Computed values

Compound & Theory & Remark & Al-I separation at the saddle point for the dissociating bond [Å] & Total net Bader charge of the adsorbed species in the TS geometry [e] & ZPE correction to E$_{a}$,fwd [eV] \\
\hline
the reaction Al(C2H5)2I* → Al(C2H5)2* + I* on Al/Cu-terminated η2-CuAl(001) (axes b < c < a) & rev-vdW-DF2 & the saddle has no imaginary mode on a rigid slab & 4.11 & -0.35 & -0.01 \\